Computed values

HSE06 on r²SCAN geometries predicts that a Ga atom (bonded to 4 O; 3.82 Å from the defect) at an O vacancy (charge +2; the missing O was bonded to 2 In, 1 Ga and 1 Zn; nearest metals Ga at 2.0 Å, In at 2.1 Å, In at 2.5 Å, Zn at 2.6 Å and Zn at 3.2 Å) in amorphous mixed oxide of indium, gallium and zinc in the atomic proportions 4:2:3 (remark: such values missed their lab check; a learned potential made the glass) has a nuclear quadrupole coupling constant C_Q of ⁷¹Ga of 18.6 MHz.